Relaxed structures from a DFT study of interstitial H near the interface of HfO2 on GaAs(110)

They can include metastable forms and reference structures, such as a clean host or a free molecule. Learned potentials proposed many of the starting structures, and made any amorphous part.

A periodic cell (As48Ga48H5Hf39O78, charge -1), relaxed in r2SCAN:
218
Lattice="11.3358 0 0 0 12.0234 0 -0.0142 0.5917 27.5038" pbc="T T T"
As 7.384 0.457 0.08
As 1.234 0.139 0.325
Ga 8.962 2.604 0.306
As 6.953 4.357 0.259
Ga 2.841 2.076 0.459
As 1.333 4.068 0.487
Ga 8.713 10.495 0.525
Ga 8.453 6.218 0.622
Ga 2.672 10.194 0.599
As 1.315 8.105 0.735
As 7.364 8.424 0.661
Ga 2.659 6.039 0.841
Ga 6.002 0.291 2.152
As 4.348 2.148 2.417
Ga 5.707 4.203 2.373
As 4.376 10.335 2.364
Ga 0.083 0.234 2.495
As 4.379 6.255 2.528
Ga 5.728 8.307 2.505
As 9.943 2.183 2.576
Ga 0.034 4.117 2.565
As 9.956 6.153 2.553
As 10.007 10.264 2.591
Ga 11.272 8.202 2.723
As 7.116 0.204 4.398
As 7.108 4.172 4.434
Ga 2.945 10.27 4.412
As 1.513 0.229 4.489
Ga 2.977 2.195 4.456
Ga 8.554 2.182 4.529
As 1.552 4.215 4.473
Ga 2.933 6.241 4.524
Ga 8.501 6.181 4.508
As 7.139 8.233 4.509
Ga 8.538 10.257 4.53
As 1.518 8.244 4.566
Ga 5.726 0.19 6.402
Ga 0.08 4.212 6.435
Ga 0.067 0.212 6.492
As 4.319 2.193 6.5
As 9.986 2.215 6.503
Ga 5.722 4.199 6.456
As 4.333 6.22 6.533
As 9.971 6.208 6.476
Ga 0.057 8.221 6.535
Ga 5.731 8.232 6.502
As 4.301 10.22 6.463
As 9.986 10.228 6.518
As 7.15 0.181 8.404
As 1.498 4.214 8.425
As 1.451 0.196 8.528
Ga 2.88 2.186 8.486
Ga 8.551 2.203 8.466
As 7.124 4.2 8.474
Ga 2.905 6.216 8.529
Ga 8.548 6.204 8.473
As 1.475 8.201 8.533
As 7.142 8.223 8.503
Ga 2.87 10.224 8.464
Ga 8.582 10.212 8.524
As 10.007 2.216 10.429
Ga 0.091 4.214 10.397
Ga 5.701 12.202 10.363
As 4.268 2.168 10.502
Ga 5.655 4.194 10.451
As 9.955 6.183 10.476
Ga 0.075 8.153 10.544
Ga 5.682 8.244 10.476
As 4.231 10.223 10.488
As 10.023 10.174 10.536
As 4.29 6.224 10.56
Ga 0.052 12.217 10.569
As 7.287 12.192 12.242
Ga 8.506 2.283 12.32
As 1.547 4.177 12.357
Ga 8.406 6.22 12.379
As 7.046 4.202 12.451
As 7.048 8.237 12.483
Ga 8.586 10.131 12.512
Ga 2.753 10.2 12.495
Ga 2.927 2.136 12.591
As 1.466 8.111 12.588
Ga 2.991 6.153 12.683
As 1.394 12.227 12.657
Ga 5.655 12.1 13.94
Ga 0.005 4.498 14.165
As 10.048 2.329 14.252
As 9.677 6.226 14.435
Ga 11.176 8.19 14.424
As 4.15 10.216 14.418
Ga 5.693 4.166 14.516
Ga 5.668 8.254 14.534
As 4.339 2.07 14.58
Ga 11.14 12.199 14.621
As 9.796 10.179 14.687
As 4.321 6.189 14.782
H 9.027 2.362 15.374
O 1.189 5.072 15.423
O 6.466 11.666 15.591
H 6.603 8.499 15.761
O 7.014 4.12 15.938
O 0.386 8.03 16.332
O 0.061 0.684 16.511
Hf 4.327 11.913 16.619
Hf 8.314 5.604 16.756
Hf 1.524 6.266 16.846
O 8.648 7.839 17.225
O 9.024 3.798 17.326
Hf 10.204 9.038 17.346
O 6.508 6.278 17.427
Hf 7.192 11.591 17.382
O 3.034 1.178 17.456
O 5.804 1.171 17.463
O 2.686 10.736 17.486
Hf 10.353 2.303 17.611
Hf 6.871 2.846 17.575
O 3.191 7.489 17.627
O 8.49 1.287 17.655
O 2.839 4.93 17.73
O 5.038 3.769 17.813
O 5.324 10.497 17.769
O 8.938 10.63 17.768
O 0.158 5.542 18.022
Hf 4.603 5.948 17.986
Hf 1.264 12.177 18.062
O 1.045 2.464 18.187
Hf 3.148 3.021 18.363
Hf 3.666 9.282 18.49
O 11.324 10.418 18.711
O 8.667 5.911 18.783
Hf 7.375 7.541 18.954
O 10.78 0.93 19.107
O 10.585 7.929 19.081
O 5.248 7.753 19.216
O 7.221 11.75 19.476
O 7.083 3.188 19.599
O 10.41 3.479 19.65
Hf 9.313 11.649 19.563
Hf 10.516 5.925 19.657
O 4.899 5.235 19.941
O 2.099 9.062 19.87
O 7.688 9.263 19.856
O 1.886 0.659 19.988
O 4.271 2.121 19.997
O 2.207 3.75 20.055
O 4.17 10.323 20.226
Hf 0.683 2.405 20.437
Hf 0.12 9.138 20.412
Hf 6.252 10.437 20.641
Hf 8.734 3.411 20.817
O 8.893 1.226 20.859
Hf 5.454 3.449 20.89
O 7.212 6.841 20.86
O 0.629 6.401 21.047
O 10.087 10.613 21.117
Hf 3.442 0.584 21.245
O 9.381 5.285 21.25
Hf 5.224 6.742 21.31
O 3.248 7.049 21.444
Hf 2.2 5.168 21.575
O 5.376 12.07 21.581
O 9.995 8.033 21.722
Hf 3.09 9.138 21.755
O 5.259 8.784 21.885
O 7.141 4.356 22.006
O 0.12 1.266 22.081
O 0.815 3.697 22.109
O 4.072 4.327 22.214
O 1.104 8.902 22.25
O 7.481 10.816 22.329
O 2.822 1.893 22.543
O 5.805 2.306 22.617
Hf 8.166 6.272 22.62
O 3.004 11.052 22.57
Hf 9.591 0.859 22.748
O 9.245 2.933 22.682
Hf 9.154 9.568 22.777
Hf 0.144 7.235 23.122
O 5.842 6.484 23.212
O 1.714 5.864 23.406
O 7.714 8.253 23.381
Hf 6.172 12.235 23.385
Hf 0.866 2.428 23.746
O 9.944 6.07 23.698
Hf 7.446 3.195 23.768
O 9.974 11.159 23.8
O 7.831 1.134 23.887
Hf 4.151 3.059 23.933
Hf 5.755 8.616 23.941
O 3.497 8.786 23.944
O 10.247 8.632 24.216
O 5.475 10.582 24.3
O 4.506 0.952 24.45
O 7.748 5.263 24.478
O 10.597 1.467 24.601
Hf 3.313 11.394 24.567
O 1.637 12.495 24.638
O 2.355 3.225 24.812
O 3.962 5.026 24.822
O 5.867 3.496 24.942
O 0.102 4.213 24.946
H 9.525 2.421 25.187
O 0.874 7.301 25.192
O 8.851 3.158 25.265
Hf 1.987 5.252 25.335
Hf 5.791 5.638 25.281
O 0.977 9.926 25.312
Hf 11.244 11.653 25.396
Hf 9.719 4.997 25.503
O 5.657 7.596 25.588
Hf 2.544 8.544 25.7
Hf 10.716 8.566 26.129
O 3.412 10.335 26.318
O 3.094 6.768 26.438
O 9.681 6.845 26.567
O 10.025 10.44 26.622
H 3.85 2.648 26.777
H 6.431 9.005 26.98

A periodic cell (As48Ga48H5Hf39O78, net moment 1 μB), relaxed in r2SCAN:
218
Lattice="11.3358 0 0 0 12.0234 0 -0.0142 0.5917 27.5038" pbc="T T T"
As 7.164 0.231 0.075
As 1.228 0.124 0.326
As 6.996 4.31 0.26
Ga 8.539 2.274 0.429
Ga 2.829 2.059 0.452
As 1.31 4.047 0.456
Ga 8.696 10.407 0.536
Ga 8.496 6.176 0.642
Ga 2.657 10.178 0.595
As 1.297 8.092 0.73
As 7.35 8.343 0.672
Ga 2.63 6.029 0.823
Ga 5.889 0.2 2.222
As 4.319 2.12 2.42
Ga 5.707 4.16 2.386
As 4.322 10.258 2.39
Ga 0.067 0.201 2.482
As 9.909 2.157 2.511
Ga 0.012 4.103 2.527
As 4.353 6.199 2.507
Ga 5.705 8.25 2.516
As 9.958 6.137 2.575
As 9.983 10.242 2.595
Ga 11.268 8.19 2.725
As 7.093 0.171 4.4
As 7.091 4.144 4.44
Ga 2.902 10.227 4.436
As 1.482 0.2 4.484
Ga 2.95 2.165 4.461
Ga 8.53 2.153 4.502
As 1.508 4.167 4.458
Ga 2.902 6.189 4.512
Ga 8.483 6.154 4.522
As 7.115 8.198 4.514
Ga 8.512 10.222 4.538
As 1.494 8.2 4.574
Ga 5.701 0.166 6.409
Ga 0.052 4.183 6.436
Ga 0.043 0.184 6.494
As 4.294 2.167 6.499
As 9.961 2.184 6.48
Ga 5.698 4.172 6.464
As 4.304 6.188 6.522
As 9.948 6.179 6.484
Ga 0.033 8.188 6.545
Ga 5.7 8.203 6.506
As 4.276 10.197 6.467
As 9.965 10.198 6.516
As 1.477 4.191 8.42
As 7.131 12.183 8.401
Ga 2.858 2.165 8.49
Ga 8.528 2.181 8.453
As 7.103 4.178 8.475
Ga 2.883 6.194 8.527
Ga 8.523 6.183 8.482
As 1.457 8.18 8.533
As 7.117 8.201 8.502
Ga 2.849 10.204 8.473
Ga 8.56 10.188 8.525
As 1.43 12.199 8.525
As 9.989 2.203 10.415
Ga 0.073 4.2 10.396
Ga 5.683 12.187 10.363
As 4.25 2.154 10.501
Ga 5.636 4.178 10.455
As 9.939 6.17 10.476
Ga 0.059 8.139 10.546
Ga 5.662 8.231 10.478
As 4.214 10.211 10.491
As 10.006 10.159 10.533
As 4.272 6.209 10.554
Ga 0.032 12.204 10.569
As 7.277 12.185 12.234
Ga 8.492 2.277 12.31
As 1.531 4.169 12.356
Ga 8.391 6.213 12.378
As 7.032 4.196 12.452
As 7.032 8.23 12.482
Ga 8.57 10.124 12.511
Ga 2.743 10.197 12.502
Ga 2.913 2.13 12.593
As 1.458 8.108 12.584
Ga 2.975 6.144 12.678
As 1.381 12.223 12.654
Ga 5.653 12.1 13.937
As 10.03 2.33 14.246
Ga 11.327 4.495 14.165
As 9.672 6.234 14.427
Ga 11.172 8.196 14.418
As 4.145 10.221 14.425
Ga 5.686 4.167 14.52
Ga 5.656 8.255 14.534
As 4.335 2.069 14.578
Ga 11.134 12.209 14.62
As 9.791 10.187 14.685
As 4.307 6.189 14.78
H 9.003 2.359 15.361
O 1.17 5.062 15.433
O 6.472 11.678 15.591
H 6.593 8.496 15.759
O 7.016 4.134 15.943
O 0.393 8.035 16.323
O 0.071 0.706 16.511
Hf 4.343 11.933 16.613
Hf 8.319 5.618 16.743
Hf 1.542 6.275 16.829
O 8.655 7.876 17.215
O 9.04 3.82 17.319
Hf 10.218 9.064 17.328
O 6.517 6.302 17.427
Hf 7.205 11.61 17.378
O 3.057 1.197 17.463
O 5.827 1.193 17.461
O 2.703 10.757 17.483
Hf 10.37 2.326 17.607
Hf 6.893 2.866 17.585
O 3.21 7.509 17.626
O 8.512 1.306 17.672
O 2.859 4.942 17.72
O 5.062 3.788 17.83
O 5.344 10.516 17.774
O 8.951 10.651 17.782
O 0.196 5.562 18.037
Hf 4.614 5.965 17.985
Hf 1.281 12.201 18.058
O 1.062 2.482 18.187
Hf 3.173 3.039 18.363
Hf 3.682 9.306 18.481
O 0.013 10.447 18.696
O 8.69 5.948 18.765
Hf 7.395 7.574 18.93
O 10.797 0.958 19.114
O 10.607 7.959 19.068
O 5.258 7.773 19.224
O 7.235 11.785 19.48
O 7.111 3.22 19.613
Hf 10.533 5.956 19.648
Hf 9.323 11.689 19.561
O 10.422 3.499 19.655
O 2.121 9.088 19.868
O 7.69 9.283 19.869
O 1.903 0.68 19.989
O 4.298 2.14 20.013
O 4.895 5.251 19.955
O 2.229 3.763 20.051
O 4.184 10.363 20.224
Hf 0.699 2.425 20.427
Hf 0.137 9.178 20.387
Hf 6.267 10.475 20.639
Hf 8.757 3.423 20.836
O 7.223 6.85 20.836
O 8.909 1.259 20.89
Hf 5.479 3.469 20.905
O 0.648 6.414 21.05
O 10.103 10.642 21.106
Hf 3.463 0.598 21.241
O 9.392 5.308 21.238
Hf 5.232 6.785 21.28
O 3.262 7.077 21.449
Hf 2.23 5.18 21.562
O 5.397 12.099 21.6
O 10.021 8.062 21.701
Hf 3.11 9.171 21.746
O 5.272 8.819 21.884
O 7.171 4.367 22.034
O 0.142 1.284 22.084
O 0.851 3.712 22.109
O 4.085 4.319 22.226
O 1.12 8.941 22.244
O 7.51 10.856 22.334
O 2.853 1.893 22.566
O 5.86 2.326 22.643
Hf 8.16 6.293 22.576
O 3.03 11.071 22.578
O 9.282 2.97 22.726
Hf 9.621 0.886 22.77
Hf 9.174 9.592 22.76
Hf 0.192 7.278 23.083
O 5.86 6.501 23.194
O 1.748 5.893 23.393
O 7.725 8.277 23.354
Hf 6.213 12.261 23.394
O 9.969 6.097 23.644
Hf 0.906 2.436 23.736
Hf 7.498 3.21 23.809
O 10.002 11.177 23.801
O 7.87 1.162 23.943
Hf 4.184 3.064 23.941
Hf 5.772 8.641 23.931
O 3.513 8.807 23.948
O 10.251 8.637 24.2
O 5.504 10.602 24.305
O 4.547 0.971 24.47
O 7.786 5.295 24.463
O 10.632 1.498 24.618
Hf 3.356 11.413 24.568
O 1.662 12.489 24.65
O 2.383 3.242 24.816
O 3.99 5.045 24.813
O 0.133 4.249 24.917
O 5.905 3.522 24.96
Hf 5.814 5.662 25.237
O 0.878 7.308 25.175
H 9.585 2.513 25.273
Hf 2.012 5.273 25.311
O 0.96 9.922 25.331
O 8.911 3.24 25.394
Hf 9.772 5.122 25.38
Hf 11.261 11.681 25.402
O 5.683 7.607 25.58
Hf 2.545 8.557 25.691
Hf 10.724 8.598 26.111
O 3.41 10.342 26.317
O 3.098 6.781 26.432
O 9.713 6.838 26.562
O 10.008 10.455 26.617
H 3.847 2.633 26.778
H 6.438 8.924 26.977

A periodic cell (As48Ga48H5Hf39O78, charge +1), relaxed in r2SCAN:
218
Lattice="11.3358 0 0 0 12.0234 0 -0.0142 0.5917 27.5038" pbc="T T T"
Ga 8.236 2.239 0.14
As 1.242 0.102 0.294
As 6.931 4.35 0.263
Ga 2.829 2.048 0.425
As 1.308 4.037 0.417
Ga 8.691 10.358 0.513
Ga 2.667 10.158 0.576
Ga 8.502 6.157 0.652
As 1.305 8.078 0.716
As 7.335 8.308 0.657
Ga 2.627 6.016 0.805
Ga 5.848 0.176 2.197
As 9.827 2.166 2.207
Ga 0.028 0.218 2.41
As 4.297 2.107 2.402
Ga 5.672 4.152 2.406
As 4.312 10.234 2.372
Ga 11.312 4.083 2.464
As 4.328 6.186 2.495
Ga 5.695 8.228 2.509
As 9.956 6.135 2.57
As 9.97 10.243 2.566
Ga 11.263 8.194 2.703
As 7.079 0.162 4.347
Ga 8.514 2.148 4.317
As 1.438 0.205 4.429
Ga 2.923 2.153 4.444
As 1.468 4.144 4.409
As 7.082 4.14 4.417
Ga 2.871 10.232 4.41
Ga 8.472 6.15 4.514
Ga 2.865 6.173 4.49
As 7.101 8.189 4.499
Ga 8.496 10.213 4.513
As 1.477 8.196 4.553
As 9.93 2.174 6.343
Ga 5.688 0.167 6.375
Ga 0.028 4.168 6.402
Ga 5.683 4.162 6.448
As 4.255 10.202 6.433
Ga 0.02 0.182 6.456
As 4.275 2.161 6.473
As 4.281 6.175 6.489
As 9.937 6.172 6.469
Ga 0.018 8.184 6.53
Ga 5.672 8.198 6.485
As 9.948 10.192 6.49
Ga 8.513 2.178 8.36
As 1.456 4.182 8.388
Ga 2.833 10.207 8.45
As 7.116 12.179 8.364
Ga 2.843 2.16 8.473
As 7.09 4.174 8.451
Ga 2.865 6.185 8.503
Ga 8.508 6.182 8.467
As 1.447 8.177 8.512
As 7.095 8.197 8.478
Ga 8.543 10.182 8.504
As 1.409 12.199 8.49
As 9.971 2.2 10.34
Ga 5.673 12.186 10.339
Ga 0.059 4.196 10.373
Ga 5.629 4.172 10.443
As 4.239 2.151 10.484
As 4.262 6.203 10.528
As 9.928 6.17 10.459
Ga 0.049 8.139 10.531
Ga 5.647 8.23 10.463
As 4.201 10.213 10.469
As 9.993 10.156 10.513
Ga 0.016 12.205 10.541
As 7.271 12.181 12.209
Ga 8.489 2.273 12.257
As 1.517 4.169 12.339
As 7.026 4.191 12.443
Ga 8.382 6.212 12.367
As 7.02 8.227 12.47
Ga 8.563 10.119 12.499
Ga 2.735 10.207 12.491
Ga 2.903 2.131 12.582
As 1.456 8.112 12.567
As 1.364 12.229 12.636
Ga 2.967 6.141 12.655
Ga 5.658 12.105 13.924
As 10.011 2.327 14.213
Ga 11.318 4.486 14.158
As 9.67 6.235 14.417
Ga 11.177 8.192 14.409
As 4.142 10.231 14.416
Ga 5.686 4.165 14.525
Ga 5.643 8.254 14.523
As 4.332 2.068 14.571
Ga 11.126 12.218 14.619
As 9.793 10.186 14.683
As 4.291 6.188 14.768
H 8.956 2.375 15.301
O 1.147 5.03 15.451
O 6.483 11.692 15.584
H 6.587 8.486 15.748
O 7.02 4.136 15.96
O 0.41 8.019 16.318
O 0.081 0.727 16.523
Hf 4.359 11.947 16.602
Hf 8.332 5.618 16.738
Hf 1.574 6.263 16.815
O 8.673 7.888 17.217
O 9.063 3.822 17.317
Hf 10.244 9.064 17.318
O 6.539 6.313 17.445
Hf 7.216 11.613 17.369
O 3.085 1.205 17.485
O 5.857 1.205 17.462
O 2.72 10.769 17.485
Hf 10.391 2.333 17.628
Hf 6.925 2.875 17.612
O 3.245 7.513 17.642
O 8.545 1.304 17.705
O 2.896 4.936 17.719
O 5.364 10.523 17.762
O 8.957 10.642 17.792
O 5.099 3.794 17.869
Hf 4.642 5.968 18.009
O 0.254 5.563 18.064
Hf 1.3 12.215 18.064
O 1.086 2.479 18.215
Hf 3.211 3.043 18.381
Hf 3.707 9.322 18.477
O 0.025 10.459 18.694
O 8.726 5.957 18.758
Hf 7.437 7.585 18.934
O 10.818 0.964 19.144
O 10.635 7.965 19.071
O 5.293 7.776 19.245
Hf 9.34 11.69 19.546
O 7.25 11.789 19.484
Hf 10.56 5.957 19.647
O 7.156 3.244 19.653
O 10.436 3.494 19.684
O 2.146 9.108 19.871
O 7.71 9.283 19.915
O 1.92 0.676 20.011
O 4.907 5.247 19.991
O 4.343 2.145 20.051
O 2.256 3.757 20.061
O 4.218 10.387 20.227
Hf 0.723 2.419 20.438
Hf 0.158 9.194 20.383
Hf 6.297 10.499 20.663
O 7.262 6.829 20.836
O 8.908 1.267 20.916
Hf 8.783 3.428 20.898
Hf 5.524 3.471 20.95
O 0.674 6.403 21.061
O 10.122 10.657 21.11
Hf 3.494 0.595 21.247
O 9.419 5.308 21.251
Hf 5.272 6.818 21.262
O 3.294 7.082 21.45
Hf 2.28 5.188 21.553
O 5.426 12.108 21.647
O 10.05 8.07 21.701
Hf 3.129 9.177 21.745
O 5.301 8.84 21.89
O 0.13 1.296 22.138
O 0.895 3.71 22.115
O 7.222 4.345 22.112
O 1.143 8.94 22.244
O 4.109 4.286 22.252
O 7.57 10.906 22.368
O 2.876 1.875 22.588
Hf 8.183 6.284 22.588
O 3.052 11.068 22.588
O 5.928 2.327 22.713
Hf 9.6 0.874 22.759
O 9.323 2.962 22.821
Hf 9.21 9.593 22.765
Hf 0.218 7.266 23.066
O 5.899 6.505 23.188
O 1.784 5.891 23.385
O 7.748 8.291 23.352
Hf 6.246 12.271 23.439
O 9.996 6.088 23.644
Hf 0.939 2.466 23.733
O 10.06 11.197 23.81
Hf 7.564 3.192 23.944
Hf 5.794 8.657 23.927
O 3.536 8.783 23.934
O 7.917 1.151 24.034
Hf 4.224 3.055 23.963
O 10.279 8.634 24.204
O 5.51 10.606 24.311
O 4.562 0.974 24.504
O 7.831 5.291 24.494
Hf 3.356 11.434 24.568
O 1.63 12.482 24.63
O 10.607 1.547 24.736
O 2.417 3.233 24.823
O 4.017 5.044 24.8
O 0.166 4.214 24.876
O 5.93 3.528 25.017
H 9.981 2.184 25.223
Hf 5.828 5.684 25.209
O 0.902 7.287 25.173
Hf 2.044 5.268 25.296
O 0.989 9.895 25.335
Hf 9.81 5.098 25.38
Hf 11.292 11.599 25.425
O 5.679 7.618 25.575
O 8.925 3.265 25.729
Hf 2.587 8.54 25.677
Hf 10.746 8.537 26.114
O 3.426 10.333 26.3
O 3.127 6.766 26.426
O 9.743 6.78 26.575
O 10.023 10.398 26.617
H 3.864 2.623 26.766
H 6.427 8.889 26.961
As 7.046 0.688 27.487

A periodic cell (As48Ga48H5Hf39O78, charge +1), relaxed in r2SCAN:
218
Lattice="11.3358 0 0 0 12.0234 0 -0.0142 0.5917 27.5038" pbc="T T T"
As 7.049 0.097 0.031
As 1.244 0.109 0.305
As 6.957 4.343 0.267
Ga 2.833 2.046 0.437
Ga 8.184 2.204 0.413
As 1.319 4.037 0.433
Ga 8.699 10.358 0.516
Ga 8.523 6.165 0.647
Ga 2.659 10.156 0.579
As 1.295 8.08 0.719
As 7.339 8.306 0.657
Ga 2.627 6.024 0.803
Ga 5.829 0.161 2.241
As 9.859 2.161 2.301
Ga 0.046 0.192 2.427
As 4.3 2.108 2.416
Ga 5.673 4.155 2.418
As 4.303 10.222 2.383
Ga 11.331 4.103 2.475
As 4.331 6.189 2.495
Ga 5.702 8.227 2.514
As 9.96 6.138 2.578
As 9.967 10.236 2.577
Ga 11.27 8.192 2.712
As 1.446 0.199 4.447
As 7.079 0.155 4.375
Ga 8.507 2.144 4.379
As 1.473 4.144 4.426
As 7.082 4.14 4.431
Ga 2.874 10.223 4.426
Ga 2.926 2.152 4.456
Ga 8.475 6.148 4.523
Ga 2.873 6.171 4.497
As 7.104 8.186 4.507
Ga 8.5 10.208 4.529
As 1.479 8.191 4.564
Ga 5.687 0.162 6.397
As 9.938 2.171 6.379
Ga 0.032 4.169 6.416
As 4.258 10.196 6.447
Ga 0.025 0.175 6.471
As 4.276 2.159 6.485
Ga 5.682 4.161 6.461
As 4.283 6.174 6.499
As 9.939 6.17 6.478
Ga 0.021 8.18 6.541
Ga 5.676 8.195 6.494
As 9.951 10.187 6.502
Ga 8.513 2.174 8.386
As 1.46 4.18 8.399
As 7.118 12.175 8.381
Ga 2.844 2.157 8.484
As 7.092 4.171 8.461
Ga 2.867 6.183 8.513
Ga 8.509 6.178 8.476
As 1.448 8.174 8.522
As 7.097 8.194 8.487
Ga 2.834 10.202 8.462
Ga 8.545 10.178 8.515
As 1.412 12.194 8.502
As 9.975 2.196 10.357
Ga 0.06 4.192 10.382
Ga 5.627 4.17 10.45
Ga 5.673 12.182 10.353
As 4.24 2.147 10.493
As 4.262 6.2 10.536
As 9.93 6.165 10.465
Ga 0.05 8.134 10.539
Ga 5.647 8.226 10.47
As 4.202 10.209 10.479
As 9.995 10.152 10.521
Ga 0.018 12.2 10.552
As 7.272 12.178 12.218
Ga 8.488 2.27 12.268
As 1.519 4.163 12.345
As 7.027 4.188 12.444
Ga 8.381 6.208 12.369
As 7.021 8.223 12.472
Ga 8.562 10.116 12.504
Ga 2.735 10.201 12.499
Ga 2.904 2.126 12.59
As 1.454 8.107 12.575
As 1.367 12.224 12.642
Ga 2.966 6.137 12.664
Ga 5.659 12.098 13.933
As 10.012 2.324 14.218
Ga 11.315 4.484 14.158
As 9.668 6.233 14.417
Ga 11.172 8.19 14.413
As 4.144 10.223 14.421
Ga 5.685 4.159 14.522
Ga 5.645 8.247 14.525
As 4.333 2.063 14.576
Ga 11.125 12.213 14.62
As 9.788 10.184 14.684
As 4.296 6.182 14.769
H 8.96 2.368 15.309
O 1.147 5.034 15.444
O 6.482 11.679 15.592
H 6.588 8.481 15.749
O 7.018 4.131 15.953
O 0.403 8.019 16.317
O 0.078 0.718 16.515
Hf 4.361 11.935 16.611
Hf 8.328 5.614 16.733
Hf 1.561 6.262 16.817
O 8.663 7.891 17.213
O 9.062 3.822 17.31
Hf 10.236 9.067 17.319
O 6.53 6.306 17.434
Hf 7.222 11.611 17.376
O 3.078 1.196 17.473
O 5.852 1.197 17.464
O 2.723 10.758 17.483
Hf 10.388 2.329 17.618
Hf 6.919 2.868 17.602
O 3.234 7.503 17.63
O 8.534 1.308 17.692
O 2.885 4.929 17.708
O 5.368 10.517 17.78
O 8.967 10.653 17.805
O 5.09 3.786 17.862
Hf 4.631 5.958 17.994
O 0.24 5.556 18.059
Hf 1.295 12.202 18.058
O 1.08 2.477 18.201
Hf 3.197 3.034 18.369
Hf 3.7 9.307 18.475
O 0.047 10.446 18.683
O 8.715 5.955 18.752
Hf 7.423 7.578 18.922
O 10.811 0.959 19.132
O 10.628 7.96 19.06
O 5.276 7.766 19.239
O 7.251 11.798 19.49
O 7.15 3.23 19.641
Hf 10.549 5.955 19.644
Hf 9.331 11.702 19.572
O 10.429 3.489 19.673
O 2.147 9.081 19.867
O 7.693 9.28 19.89
O 1.917 0.674 19.997
O 4.327 2.135 20.035
O 4.899 5.243 19.977
O 2.251 3.754 20.054
O 4.2 10.374 20.226
Hf 0.717 2.418 20.43
Hf 0.158 9.183 20.37
Hf 6.28 10.488 20.64
O 7.249 6.831 20.829
O 8.922 1.268 20.945
Hf 8.781 3.411 20.885
Hf 5.506 3.465 20.921
O 0.67 6.401 21.054
O 10.12 10.635 21.096
Hf 3.482 0.588 21.242
O 9.407 5.3 21.241
Hf 5.255 6.803 21.259
O 3.285 7.072 21.463
Hf 2.261 5.17 21.558
O 5.417 12.105 21.622
O 10.047 8.06 21.686
Hf 3.127 9.17 21.741
O 5.292 8.826 21.888
O 0.15 1.286 22.103
O 0.882 3.703 22.116
O 7.199 4.345 22.079
O 4.102 4.283 22.243
O 1.139 8.944 22.238
O 7.532 10.862 22.349
O 2.88 1.871 22.586
Hf 8.17 6.276 22.568
O 3.052 11.062 22.584
O 5.916 2.322 22.686
Hf 9.195 9.587 22.744
Hf 9.641 0.894 22.818
O 9.308 2.99 22.821
Hf 0.219 7.278 23.056
O 5.895 6.486 23.186
O 7.745 8.269 23.345
O 1.769 5.889 23.386
Hf 6.246 12.254 23.411
O 9.986 6.102 23.624
Hf 0.924 2.43 23.742
O 10.03 11.17 23.801
Hf 7.517 3.183 23.871
Hf 5.798 8.648 23.923
O 3.535 8.801 23.945
O 7.895 1.154 24.018
Hf 4.2 3.043 23.954
O 10.266 8.628 24.187
O 5.528 10.597 24.32
O 4.576 0.962 24.488
O 7.831 5.256 24.487
Hf 3.382 11.407 24.567
O 10.653 1.498 24.658
O 1.682 12.474 24.653
O 2.4 3.235 24.826
O 4.004 5.042 24.797
O 0.145 4.241 24.903
O 5.918 3.521 25
Hf 5.818 5.669 25.193
O 0.889 7.293 25.167
Hf 9.805 5.153 25.35
Hf 2.028 5.27 25.296
O 0.97 9.902 25.332
Hf 11.286 11.673 25.401
H 9.617 2.529 25.469
O 5.695 7.603 25.57
O 8.944 3.232 25.696
Hf 2.562 8.546 25.676
Hf 10.742 8.595 26.092
O 3.421 10.327 26.313
O 3.115 6.772 26.424
O 9.744 6.811 26.561
O 10.011 10.444 26.609
H 3.865 2.621 26.775
H 6.432 8.877 26.959
